With r²SCAN, we obtain for La₂CoPt in Amm2 a worst-axis resistivity scaling figure of merit ρ_0 × λ of 26.8 ×10⁻¹⁶ Ω m².
With r2SCAN shifted to the HSE06 gap, we obtain for LaCu₃Se₃ in P3̄1m a refractive index for 589 nm light polarised normal to the c axis of 3.45 and a n (E ∥ c, λ = 589 nm) of 3.71.
With r2SCAN shifted to the HSE06 gap, we obtain for CaAg₂F₈ in C2/c a n_∞ of 1.67, a high-frequency dielectric constant of 2.78, a real part of the complex refractive index at 589 nm of 1.72, an optical birefringence (λ → ∞) of 0.378, a birefringence Δn at 589 nm of 0.435 and a constringence of 16.
With r2SCAN+SOC, we obtain for TlInF4 in C2/c a spin-splitting energy ΔE (VB) of 0.00 meV, a k-linear spin-splitting coefficient of the valence band of 0.00 eV Å, a magnitude of the conduction-band spin splitting of 0.00 meV and a conduction-band spin-splitting constant α of 0.00 eV Å.
With r2SCAN+rVV10, we obtain for AsPS₄ in P1̄ a mean atomic volume of 24.3 Å³/atom.
With r²SCAN, we obtain for Pd₈InGa₂ in Immm a worst-axis resistivity scaling figure of merit ρ_0 × λ of 16.2 ×10⁻¹⁶ Ω m².
With r2SCAN+rVV10, we obtain for CsTl₂AsCl₆ in R3̄ a mean atomic volume of 32.7 Å³/atom.
Calculations on Gd2Pd2O5 in P42/m with r²SCAN yield a shortest Pd–O bond length of 2.01 Å and a shortest Gd–O bond length of 2.27 Å.
With r2SCAN+rVV10, we obtain for C8H6O4 in P-1 an effective mass of electrons at an angle of 2° to [011̄] of 1.5 m₀, an effective mass of electrons at an angle of 11° to [011] of 10 m₀ and an effective mass of conduction electrons along a direction inclined 8° to the reciprocal lattice vector a* of 32 m₀.
With HSE06, we obtain for AgTiPS₅ in P1̄ a calculated direct band gap of 1.76 eV and a calculated fundamental gap including spin–orbit effects of 1.64 eV.
Calculations on FeCo₄Ni₇ in P1̄ with r²SCAN yield a calculated band gap of 0.00 eV.
Calculations on K₂FeSnCl₆ in P1̄ with HSE06 yield a magnitude of the largest Fe magnetic moment within atomic spheres of 3.59 μB.
Calculations on cubic double perovskite Sr₂ZnMoO₆ with r2SCAN shifted to the HSE06 gap yield an energy at which direct absorption first reaches 10 per micrometre of 3.79 eV, a direct-transition absorption coefficient α(589 nm) of 0.00 per μm and a theoretical maximum power conversion efficiency of a 0.5 μm thick solar cell from direct absorption of 0.6 %.
Calculations on CsCuHfTeSe₂ in P2₁/m with r2SCAN+rVV10 yield an average atomic basin volume of cesium from Bader analysis of 37.2 Å³, an average atomic basin volume of copper from Bader analysis of 14.3 Å³, an average atomic basin volume of hafnium from Bader analysis of 13.7 Å³, an average atomic basin volume of tellurium from Bader analysis of 40.5 Å³ and an average atomic basin volume of selenium from Bader analysis of 31.4 Å³.
Calculations on Ni₃(P₂O₇)₂ in P2₁/c with r2SCAN+U yield a calculated band gap of 0.00 eV.
Calculations on Ca₂Ni₃Ga₅ in Ibam with r²SCAN yield a Ca 3d PDOS at E_F (states/eV/Ca atom) of 0.33, a Ni 3d PDOS at E_F (states/eV/Ni atom) of 0.47, a Ga 4s PDOS at E_F (states/eV/Ga atom) of 0.043 and a Ga 4p PDOS at E_F (states/eV/Ga atom) of 0.35.
Calculations on K₂InBiO in P2₁/m with r2SCAN+rVV10 yield an effective mass of electrons along the crystallographic b axis of 0.084 m₀, an electron effective mass along a direction 10° from [100] of 0.24 m₀ and an electron effective mass along a direction 10° from the reciprocal axis c* of 0.80 m₀.
Calculations on HfNi₁₂Al₃ in P4/mmm with r²SCAN yield a shear modulus of 99.9 GPa, an E-modulus of 257 GPa, a Poisson's ratio ν of 0.29, a ρ of 8.80 g/cm3, a K of 201 GPa and an elastic anisotropy index Aᵁ of 0.93.
Calculations on TaMnP in P6̄2m with r²SCAN yield a mean atomic volume of 13.3 Å³/atom.
Calculations on Hf2Pt9Sn in P4/mmm with r²SCAN yield a calculated band gap of 0.00 eV.
Calculations on BaPb₂BrF₅ in P4/nmm with r²SCAN yield a V_zz at the Ba nucleus of -0.74 ×10²¹ V/m², a barium electric field gradient (EFG) asymmetry parameter of 0.00, an unsigned quadrupole coupling constant (QCC) of Ba of 4.23 MHz, a max. NQR freq. (Ba) of 2.11 MHz, a V_zz at the Br nucleus of -2.25 ×10²¹ V/m² and a bromine electric field gradient (EFG) asymmetry parameter of 0.00.
With r²SCAN, we obtain for CuAsF₆ in Fm3̄m a reflectivity at 450 nm of 18 %, a reflectivity at 550 nm of 29 %, a reflectivity at 633 nm of 27 % and a reflectivity at 650 nm of 27 %.
With r²SCAN, we obtain for BiScRuO₆ in P3̄1c a density of states at the Fermi level of 0.12 per eV per atom.
Calculations on Cs₃Rb₂PuF₉ in P3̄m1 with HSE06 yield a calculated direct band gap of 3.95 eV.
With r²SCAN, we obtain for SrMo2Si2C in P4/mmm a Mo 4d orbital occupancy per atom of 5.3, a Mo 4d-band center vs. E_F (occupied states) of -2.98 eV, a Si 3p orbital occupancy per atom of 3.0, a Si 3p-band center vs. E_F (occupied states) of -3.17 eV, a C 2p orbital occupancy per atom of 3.2 and a C 2p-band center vs. E_F (occupied states) of -4.12 eV.
Calculations on YPdAl4 in Cmcm with r²SCAN yield a plasma frequency ω_p of 4.29 eV, a Fermi-surface rms average of v_F of 6.40 ×10⁵ m/s, a ρ_0 × λ of 18.3 ×10⁻¹⁶ Ω m², a plasma frequency along the direction where it is lowest of 2.87 eV, a Drude plasma energy (maximum over directions) of 5.22 eV and a ρλ product along the best axis of 12.8 ×10⁻¹⁶ Ω m².
Calculations on CsAgSiF₆ in P312 with r2SCAN shifted to the HSE06 gap yield a n_∞ of 1.40, a high-frequency dielectric constant of 1.97, a real part of the complex refractive index at 589 nm of 1.41, an optical birefringence (λ → ∞) of 0.004, a birefringence Δn at 589 nm of 0.004 and a constringence of 90.
With r²SCAN, we obtain for Rh5Ir6Zn in Immm an ε_2^inter(3 eV) of 17 and an ε_2^inter(5 eV) of 5.2.
With r²SCAN, we obtain for CePaN₂Te in I4mm a Ce atomic magnetic moment μ(Ce) of 0.85 μB and a Pa atomic magnetic moment μ(Pa) of 0.05 μB.
Calculations on ZnNiCr₄O₈ in Cm with r2SCAN+U yield an electron effective mass along a direction 2° from [100] of 7.7 m₀ and an effective mass of electrons along the crystallographic b axis of 16 m₀.
With r²SCAN, we obtain for Sc₆Rh₂Ga in Immm an unscreened Drude plasma frequency ħω_p of 1.56 eV, a minimum principal-axis bare plasma energy ħω_p,min of 1.32 eV, a lowest-energy plasmon of 12.90 eV, a quasi-static Q_LSPR (−ε_1/ε_2) at 633 nm of 0.12, a solar-weighted absorptance of an optically thick sample of 43 % and a visible light transmission (VLT) through a 10 nm film of 26 %.
With r²SCAN, we obtain for Rb3CdPu2O9 in Cm a mean atomic volume of 15.7 Å³/atom.